First-principles data

Calculations on SiN₂ (No. 205) with HSE12s yield a calculated band gap of 7.0 eV.